According to ωB97M-V/SMD//B3LYP-D4, hydrolytic Si–N scission mediated by aqueous NH₃ in a Si(NH₂)F₂-NHSiH₃ cluster representing silicon nitride (plus 3 explicit H2O, etchant conc. 1 M, proceeding associatively) (remark: this method missed its lab check; the change with temperature is unreliable; ωB97M-V's Si-N barriers are far below those from measured etch rates) has a Gibbs energy barrier at 80 °C (largest rise from the reactants or any minimum reached first) of 51.2 kJ/mol and a log10 of the Eyring rate per bond in s⁻¹ (80 °C, 1 mol/L of etchant) of 5.3.
At the ωB97M-V/SMD//B3LYP-D4 level, hydrated F⁻ cleaving the SiH₂-SiH₂ Si-Si bond of ring SiH₂(SiH₂)₅, a cluster model of amorphous silicon (plus 3 explicit H2O, etchant conc. 1 M, proceeding associatively) (remark: this method missed its lab check; the change with temperature is unreliable) shows a Gibbs energy barrier at 80 °C (largest rise from the reactants or any minimum reached first) of 103.6 kJ/mol and a log10 of the Eyring rate per bond in s⁻¹ (80 °C, 1 mol/L of etchant) of -2.5.
At the ωB97M-V/SMD//B3LYP-D4 level, Si–Si bond oxidation by H₂O₂ in the presence of NH₃ in water (SiH(OH)₂-SiH₃ cluster model of Si) (3 additional explicit water molecules, 1 M preassociated etchant, stepwise oxidation) (remark: this method missed its lab check; the change with temperature is unreliable) shows a Gibbs energy barrier at 80 °C (largest rise from the reactants or any minimum reached first) of 57.7 kJ/mol and a log10 of the Eyring rate per bond in s⁻¹ (80 °C, 1 mol/L of preassociated etchant) of 4.3.
According to ωB97M-V/SMD//B3LYP-D4, the aqueous cleavage of the Si-Si bond of SiH2F-SiH3 (a cluster model of silicon) by OH⁻ (3 further explicit waters, etchant at 1 mol/L, associative path) (remark: this method missed its lab check; the change with temperature is unreliable; rough, as its top isn't a saddle) has a Gibbs energy barrier at 80 °C (largest rise from the reactants or any minimum reached first) of 40.6 kJ/mol and a log10 of the Eyring rate per bond in s⁻¹ (80 °C, 1 mol/L of etchant) of 6.9.
According to ωB97M-V/SMD//B3LYP-D4, aqueous H₂O₂–NH₃ oxidation of the Ge–H bond of GeH(SiH₃)₂–H as a molecular model of SiGe (extra explicit H2O: 3, etchant: 1 M and preassociated, oxidation: single-step) (remark: this method missed its lab check; the change with temperature is unreliable; B3LYP-D4 and ωB97M-V disagree, so the saddle may be misplaced; probably too high, as this functional overestimates saddles with a long O-O bond; ωB97M-V's barriers for Ge and SiGe are far above those from measured etch rates) has a Gibbs energy barrier at 80 °C (largest rise from the reactants or any minimum reached first) of 163.3 kJ/mol and a log10 of the Eyring rate per bond in s⁻¹ (80 °C, 1 mol/L of preassociated etchant) of -11.3.
At the ωB97M-V/SMD//B3LYP-D4 level, the aqueous cleavage of the Si-N bond of SiF3-NHSi(NH2)3 (a cluster model of silicon nitride) by HF with H3O⁺ (3 further explicit waters, etchant at 1 mol/L, its parts already together, associative path) (remark: this method missed its lab check; the change with temperature is unreliable; ωB97M-V's Si-N barriers are far below those from measured etch rates) shows a Gibbs energy barrier at 80 °C (largest rise from the reactants or any minimum reached first) of 43.6 kJ/mol and a log10 of the Eyring rate per bond in s⁻¹ (80 °C, 1 mol/L of preassociated etchant) of 6.4.
At the ωB97M-V/SMD//B3LYP-D4 level, the aqueous oxidation of the Ge-Ge bond of Ge(OH)2-Ge on an edge of a ten-atom cage cut from germanium and capped with H, as on a (100) face (a cluster model of germanium) by HO2⁻ (3 further explicit waters, etchant at 1 mol/L, multistep oxidation) (remark: this method missed its lab check; the change with temperature is unreliable; ωB97M-V's barriers for Ge and SiGe are far above those from measured etch rates) shows a Gibbs energy barrier at 80 °C (largest rise from the reactants or any minimum reached first) of 78.4 kJ/mol and a log10 of the Eyring rate per bond in s⁻¹ (80 °C, 1 mol/L of etchant) of 1.3.
At the ωB97M-V/SMD//B3LYP-D4 level, the aqueous cleavage of the Si-Si bond of SiH(NH2)2-SiH3 (a cluster model of silicon-rich nitride) by water (3 further explicit waters, in pure water, associative path) (remark: this method missed its lab check; the change with temperature is unreliable) shows a Gibbs energy barrier at 80 °C (largest rise from the reactants or any minimum reached first) of 83.8 kJ/mol, a log10 of the Eyring rate per bond in s⁻¹ (80 °C, in pure water) of 0.5, a Gibbs energy barrier at 160 °C (largest rise from the reactants or any minimum reached first) of 97.1 kJ/mol and a log10 of the Eyring rate per bond in s⁻¹ (160 °C, in pure water) of 1.2.
At the ωB97M-V/SMD//B3LYP-D4 level, Si–Ge oxidation by H₂O₂(aq) in SiGe modeled as the Si(OH)₃-Ge(SiH₃)₃ cluster (extra explicit H2O: 3, etchant: 1 mol/L, reaction type: multistep oxidation) (remark: this method missed its lab check; the change with temperature is unreliable; ωB97M-V's barriers for Ge and SiGe are far above those from measured etch rates) shows a Gibbs energy barrier at 80 °C (largest rise from the reactants or any minimum reached first) of 98.1 kJ/mol and a log10 of the Eyring rate per bond in s⁻¹ (80 °C, 1 mol/L of etchant) of -1.6.
At the ωB97M-V/SMD//B3LYP-D4 level, the aqueous cleavage of the Si-O bond of Si(OH)3-OH by acid hydrolysis with H3O⁺ (no further explicit waters, etchant at 1 mol/L, associative path) (remark: this method missed its lab check; the change with temperature is unreliable; with so few waters the barrier may be far off) shows a Gibbs energy barrier at 80 °C (largest rise from the reactants or any minimum reached first) of 50.9 kJ/mol, a log10 of the Eyring rate per bond in s⁻¹ (80 °C, 1 mol/L of etchant) of 5.3, a Gibbs energy barrier at 160 °C (largest rise from the reactants or any minimum reached first) of 59.0 kJ/mol and a log10 of the Eyring rate per bond in s⁻¹ (160 °C, 1 mol/L of etchant) of 5.8.
According to ωB97M-V/SMD//B3LYP-D4, the Si–N bond-breaking reaction between HF₂⁻ and a cluster mimicking silicon nitride (SiF₃-NHSiH₃) under aqueous conditions (1 additional explicit water molecule(s), etchant 1 mol/L, associative pathway) (remark: this method missed its lab check; the change with temperature is unreliable; with so few waters the barrier may be far off; ωB97M-V's Si-N barriers are far below those from measured etch rates) has a Gibbs energy barrier at 80 °C (largest rise from the reactants or any minimum reached first) of 35.5 kJ/mol and a log10 of the Eyring rate per bond in s⁻¹ (80 °C, 1 mol/L of etchant) of 7.6.
At the ωB97M-V/SMD//B3LYP-D4 level, aqueous H₃PO₄ etching of the Ge-O bond in a Ge(GeH₃)₃-OGeH₃ cluster modelling native germanium oxide (plus 3 explicit H2O, etchant conc. 1 M, proceeding associatively) (remark: this method missed its lab check; the change with temperature is unreliable) shows a Gibbs energy barrier at 80 °C (largest rise from the reactants or any minimum reached first) of 63.0 kJ/mol, a log10 of the Eyring rate per bond in s⁻¹ (80 °C, 1 mol/L of etchant) of 3.5, a Gibbs energy barrier at 160 °C (largest rise from the reactants or any minimum reached first) of 78.7 kJ/mol and a log10 of the Eyring rate per bond in s⁻¹ (160 °C, 1 mol/L of etchant) of 3.5.
At the ωB97M-V/SMD//B3LYP-D4 level, neutral aqueous hydrolysis of Si(OSiH₃)(OH)₂–OSiH₃ (a cluster mimicking SiO₂) at the Si–O bond (model with 6 extra explicit waters, reacting associatively in pure water) (remark: this method missed its lab check; the change with temperature is unreliable) shows a Gibbs energy barrier at 80 °C (largest rise from the reactants or any minimum reached first) of 89.0 kJ/mol, a log10 of the Eyring rate per bond in s⁻¹ (80 °C, in pure water) of -0.3, a Gibbs energy barrier at 160 °C (largest rise from the reactants or any minimum reached first) of 107.1 kJ/mol and a log10 of the Eyring rate per bond in s⁻¹ (160 °C, in pure water) of 0.0.
At the ωB97M-V/SMD//B3LYP-D4 level, the aqueous cleavage of the Ge-O bond of GeH(GeH3)2-OH (a cluster model of germanium) by OH⁻ (plus 3 explicit H2O, etchant conc. 1 M, proceeding associatively) (remark: this method missed its lab check; the change with temperature is unreliable) shows a Gibbs energy barrier at 80 °C (largest rise from the reactants or any minimum reached first) of 47.0 kJ/mol and a log10 of the Eyring rate per bond in s⁻¹ (80 °C, 1 mol/L of etchant) of 5.9.
At the ωB97M-V/SMD//B3LYP-D4 level, the aqueous cleavage of the Al-O bond of AlF2(H2O)-OAl(OH)2(H2O) (a cluster model of Al2O3) by H2O2 (keeping its O-O bond) (3 further explicit waters, etchant at 1 mol/L, a path on which the metal first binds the new group) (remark: this method missed its lab check; the change with temperature is unreliable; the metal has fewer neighbors than in many solids, so may react far more easily than its film; the metal may hold too few waters; ωB97M-V's barriers on metals are below measured ones; forms with a further bridge, which can be much lower, were left out) shows a Gibbs energy barrier at 80 °C (largest rise from the reactants or any minimum reached first) of 61.2 kJ/mol and a log10 of the Eyring rate per bond in s⁻¹ (80 °C, 1 mol/L of etchant) of 3.8.
At the ωB97M-V/SMD//B3LYP-D4 level, the rupture of the Si–N linkage of SiF₃–N(SiH₃)₂ (a molecular model of silicon nitride) by H₃PO₄ and H₃O⁺ acting together in water (1 M pre-complexed etchant, +3 explicit H2O, associative route) (remark: this method missed its lab check; the change with temperature is unreliable; ωB97M-V's Si-N barriers are far below those from measured etch rates) shows a Gibbs energy barrier at 80 °C (largest rise from the reactants or any minimum reached first) of 55.7 kJ/mol, a log10 of the Eyring rate per bond in s⁻¹ (80 °C, 1 mol/L of preassociated etchant) of 4.6, a Gibbs energy barrier at 160 °C (largest rise from the reactants or any minimum reached first) of 73.1 kJ/mol and a log10 of the Eyring rate per bond in s⁻¹ (160 °C, 1 mol/L of preassociated etchant) of 4.1.
According to ωB97M-V/SMD//B3LYP-D4, the aqueous cleavage of the Si-O bond of Si(CH2CH2CF3)(OH)2-OSiH3 (a cluster model of a low-k film or a silane's monolayer) by water (helped by H3PO4) (3 further explicit waters, etchant at 1 mol/L, associative path) (remark: this method missed its lab check; the change with temperature is unreliable) has a Gibbs energy barrier at 80 °C (largest rise from the reactants or any minimum reached first) of 113.2 kJ/mol, a log10 of the Eyring rate per bond in s⁻¹ (80 °C, 1 mol/L of etchant) of -3.9, a Gibbs energy barrier at 160 °C (largest rise from the reactants or any minimum reached first) of 134.0 kJ/mol and a log10 of the Eyring rate per bond in s⁻¹ (160 °C, 1 mol/L of etchant) of -3.2.
According to ωB97M-V/SMD//B3LYP-D4, H₃PO₄-promoted aqueous hydrolysis of the Si-H bond of the native-oxide-on-silicon model cluster Si(OSiH₃)(SiH₃)₂-H (plus 3 explicit H2O, etchant conc. 1 M, proceeding associatively) (remark: this method missed its lab check; the change with temperature is unreliable) has a Gibbs energy barrier at 80 °C (largest rise from the reactants or any minimum reached first) of 115.9 kJ/mol, a log10 of the Eyring rate per bond in s⁻¹ (80 °C, 1 mol/L of etchant) of -4.3, a Gibbs energy barrier at 160 °C (largest rise from the reactants or any minimum reached first) of 132.9 kJ/mol and a log10 of the Eyring rate per bond in s⁻¹ (160 °C, 1 mol/L of etchant) of -3.1.
At the ωB97M-V/SMD//B3LYP-D4 level, the oxidation of the Si–Si bond in the silicon cluster model Si(SiH₃)(OH)₂-SiH₃ by HO₂⁻ in aqueous solution (+1 explicit H2O, [etchant] = 1 M, multi-step oxidation mechanism) (remark: this method missed its lab check; the change with temperature is unreliable; rough, as its top isn't a saddle; with so few waters the barrier may be far off) shows a Gibbs energy barrier at 80 °C (largest rise from the reactants or any minimum reached first) of 23.4 kJ/mol and a log10 of the Eyring rate per bond in s⁻¹ (80 °C, 1 mol/L of etchant) of 9.4.
At the ωB97M-V/SMD//B3LYP-D4 level, the aqueous cleavage of the Si-O bond of Si(CH3)(OH)2-OSiH3 (a cluster model of a low-k organosilicate) by water (helped by F⁻) (plus 3 explicit H2O, etchant conc. 1 M, proceeding associatively) (remark: this method missed its lab check; the change with temperature is unreliable) shows a Gibbs energy barrier at 80 °C (largest rise from the reactants or any minimum reached first) of 98.1 kJ/mol and a log10 of the Eyring rate per bond in s⁻¹ (80 °C, 1 mol/L of etchant) of -1.6.
At the ωB97M-V/SMD//B3LYP-D4 level, the wet-etch step in which aqueous OH⁻ breaks the Mo-O bond of the MoO₃ cluster model MoO₂(OH)-OMoO₂OH (hydrolysis in 1 M etchant with 6 extra explicit solvent waters) (remark: this method missed its lab check; the change with temperature is unreliable; the metal has fewer neighbors than in many solids, so may react far more easily than its film; the metal may hold too few waters; ωB97M-V's barriers on metals are below measured ones; forms with a further bridge, which can be much lower, were left out) shows a Gibbs energy barrier at 80 °C (largest rise from the reactants or any minimum reached first) of 42.5 kJ/mol and a log10 of the Eyring rate per bond in s⁻¹ (80 °C, 1 mol/L of etchant) of 6.6.
According to ωB97M-V/SMD//B3LYP-D4, Si–N bond cleavage in the silicon nitride cluster model Si(NH₂)(OH)₂-NH₂ by F⁻ with NH₄⁺ in aqueous solution (1 M pre-complexed etchant, +3 explicit H2O, associative route) (remark: this method missed its lab check; the change with temperature is unreliable; ωB97M-V's Si-N barriers are far below those from measured etch rates) has a Gibbs energy barrier at 80 °C (largest rise from the reactants or any minimum reached first) of 51.7 kJ/mol and a log10 of the Eyring rate per bond in s⁻¹ (80 °C, 1 mol/L of preassociated etchant) of 5.2.
According to ωB97M-V/SMD//B3LYP-D4, aqueous-phase B–O hydrolysis of the borosilicate glass model B(OH)₂–OSi(OH)₃ with H₃O⁺ as the acid (plus 4 explicit H2O, etchant conc. 1 M, proceeding associatively) (remark: this method missed its lab check; the change with temperature is unreliable; probably too high, as the hydronium must stay beside the bond) has a Gibbs energy barrier at 80 °C (largest rise from the reactants or any minimum reached first) of 75.2 kJ/mol, a log10 of the Eyring rate per bond in s⁻¹ (80 °C, 1 mol/L of etchant) of 1.7, a Gibbs energy barrier at 160 °C (largest rise from the reactants or any minimum reached first) of 92.4 kJ/mol and a log10 of the Eyring rate per bond in s⁻¹ (160 °C, 1 mol/L of etchant) of 1.8.
According to ωB97M-V/SMD//B3LYP-D4, the aqueous etching reaction in which HF acts with HCl to split the Si–N bond of Si(OH)F₂-NHSiH₃ (a model cluster for Si3N4) (1 M pre-complexed etchant, +3 explicit H2O, associative route) (remark: this method missed its lab check; the change with temperature is unreliable; ωB97M-V's Si-N barriers are far below those from measured etch rates) has a Gibbs energy barrier at 80 °C (largest rise from the reactants or any minimum reached first) of 49.3 kJ/mol and a log10 of the Eyring rate per bond in s⁻¹ (80 °C, 1 mol/L of preassociated etchant) of 5.6.
According to ωB97M-V/SMD//B3LYP-D4, Sc–O bond cleavage by HCl in the scandium silicate cluster model Sc(OH)₂(H₂O)-OSi(OH)₃ in aqueous solution (extra explicit H2O: 3, etchant: 1 mol/L, preassociated, pathway: metal binds incoming ligand first) (remark: this method missed its lab check; the change with temperature is unreliable; the metal has fewer neighbors than in many solids, so may react far more easily than its film; the metal may hold too few waters; ωB97M-V's barriers on metals are below measured ones; forms with a further bridge, which can be much lower, were left out) has a Gibbs energy barrier at 80 °C (largest rise from the reactants or any minimum reached first) of 61.2 kJ/mol and a log10 of the Eyring rate per bond in s⁻¹ (80 °C, 1 mol/L of preassociated etchant) of 3.8.
At the ωB97M-V/SMD//B3LYP-D4 level, the aqueous reaction between the F⁻ anion and Si(OH)₃-CH₂Si(OH)₃ (a cluster analogue of SiC or SiCO) that breaks the Si–C linkage (plus 3 explicit H2O, etchant conc. 1 M, proceeding associatively) (remark: this method missed its lab check; the change with temperature is unreliable) shows a Gibbs energy barrier at 80 °C (largest rise from the reactants or any minimum reached first) of 138.2 kJ/mol and a log10 of the Eyring rate per bond in s⁻¹ (80 °C, 1 mol/L of etchant) of -7.6.
According to ωB97M-V/SMD//B3LYP-D4, the cleavage of the Ge–O bond by H₃PO₄ in water for the Ge(OH)F₂-OSiH₃ cluster model of oxidized SiGe (plus 3 explicit H2O, etchant conc. 1 M, proceeding associatively) (remark: this method missed its lab check; the change with temperature is unreliable) has a Gibbs energy barrier at 80 °C (largest rise from the reactants or any minimum reached first, even off the path) of 36.9 kJ/mol, a log10 of the Eyring rate per bond in s⁻¹ (80 °C, 1 mol/L of etchant) of 7.4, a Gibbs energy barrier at 160 °C (largest rise from the reactants or any minimum reached first, even off the path) of 45.3 kJ/mol and a log10 of the Eyring rate per bond in s⁻¹ (160 °C, 1 mol/L of etchant) of 7.5.
According to ωB97M-V/SMD//B3LYP-D4, the aqueous cleavage of the Ti-N bond of Ti(OH)3-NHTi(OH)3 (a cluster model of the oxidised surface of a nitride of Ti) by F⁻ (3 further explicit waters, etchant at 1 mol/L, a path on which the metal first binds the new group) (remark: this method missed its lab check; the change with temperature is unreliable; the metal has fewer neighbors than in many solids, so may react far more easily than its film; the metal may hold too few waters; ωB97M-V's barriers on metals are below measured ones; forms with a further bridge, which can be much lower, were left out) has a Gibbs energy barrier at 80 °C (largest rise from the reactants or any minimum reached first) of 24.6 kJ/mol and a log10 of the Eyring rate per bond in s⁻¹ (80 °C, 1 mol/L of etchant) of 9.2.
According to ωB97M-V/SMD//B3LYP-D4, the Si-N cleavage reaction in the SiN_x wet etch by aqueous H₃PO₄ (model cluster Si(NH₂)₃-NH₂) (plus 2 explicit H2O, etchant conc. 1 M, proceeding associatively) (remark: this method missed its lab check; the change with temperature is unreliable; ωB97M-V's Si-N barriers are far below those from measured etch rates) has a Gibbs energy barrier at 80 °C (largest rise from the reactants or any minimum reached first) of 43.3 kJ/mol, a log10 of the Eyring rate per bond in s⁻¹ (80 °C, 1 mol/L of etchant) of 6.5, a Gibbs energy barrier at 160 °C (largest rise from the reactants or any minimum reached first) of 41.2 kJ/mol and a log10 of the Eyring rate per bond in s⁻¹ (160 °C, 1 mol/L of etchant) of 8.0.
At the ωB97M-V/SMD//B3LYP-D4 level, the aqueous cleavage of the Si-O bond of SiH(GeH3)2-OH (a cluster model of SiGe) by H3PO4 (3 further explicit waters, etchant at 1 mol/L, direct path with no adduct) (remark: this method missed its lab check; the change with temperature is unreliable) shows a Gibbs energy barrier at 80 °C (largest rise from the reactants or any minimum reached first) of 67.4 kJ/mol, a log10 of the Eyring rate per bond in s⁻¹ (80 °C, 1 mol/L of etchant) of 2.9, a Gibbs energy barrier at 160 °C (largest rise from the reactants or any minimum reached first) of 82.9 kJ/mol and a log10 of the Eyring rate per bond in s⁻¹ (160 °C, 1 mol/L of etchant) of 3.0.
At the ωB97M-V/SMD//B3LYP-D4 level, F⁻-induced cleavage of the Si-C bond of Si(OH)₃-CF₃ in water (cluster model of an as-deposited or plasma-treated low-k film) (plus 3 explicit H2O, etchant conc. 1 M, proceeding associatively) (remark: this method missed its lab check; the change with temperature is unreliable) shows a Gibbs energy barrier at 80 °C (largest rise from the reactants or any minimum reached first) of 68.1 kJ/mol and a log10 of the Eyring rate per bond in s⁻¹ (80 °C, 1 mol/L of etchant) of 2.8.